Simulation summary

K2CuVSe4 in #70, elements: metals | r2SCAN+rVV10 | E_form of the lowest-energy stoichiometric antisite pair 2.17 eV
BaAl2C2 in #164, elements: metals | r2SCAN | E_form of the lowest-energy stoichiometric antisite pair 3.60 eV
ThMnCo4 in #216, elements: metals | r2SCAN | E_form of the lowest-energy stoichiometric antisite pair 0.07 eV
Ag4Zn4Sn3O12 in #160, elements: metals | HSE06 | E_form of the lowest-energy stoichiometric antisite pair 1.81 eV
MgMoN2 in #187, elements: metals | r2SCAN | E_form of the lowest-energy stoichiometric antisite pair 4.80 eV
RbPaAs2 in #166, elements: metals | r2SCAN | E_form of the lowest-energy stoichiometric antisite pair 4.75 eV
Fe2AlB2 in #127, elements: metals | r2SCAN | E_form of the lowest-energy stoichiometric antisite pair 2.33 eV
Sc2FeCo5Si2 in P4/mbm, elements: metals | r2SCAN | E_form of the lowest-energy stoichiometric antisite pair 0.89 eV
PrRhS3 in #63 | r2SCAN | E_form of the lowest-energy stoichiometric antisite pair 3.08 eV
RaHfSe3 in #12, elements: metals | r2SCAN | E_form of the lowest-energy stoichiometric antisite pair 3.98 eV
La3BiSe3 in #161, elements: metals | r2SCAN+rVV10 | E_form of the lowest-energy stoichiometric antisite pair 6.00 eV
TiFeCo2 in #225, elements: metals | r2SCAN | E_form of the lowest-energy stoichiometric antisite pair 0.38 eV
theta-CuAl2 in I4/mcm, elements: metals | r2SCAN | E_form of the lowest-energy stoichiometric antisite pair 1.19 eV
β1-Cu3Al in Fm-3m | r2SCAN | E_form of the lowest-energy stoichiometric antisite pair 0.34 eV
W3TeS5 in R3m, elements: metals | r2SCAN | E_form of the lowest-energy stoichiometric antisite pair 7.51 eV
Tb4Al13 in #229, elements: metals | r2SCAN | E_form of the lowest-energy stoichiometric antisite pair 2.83 eV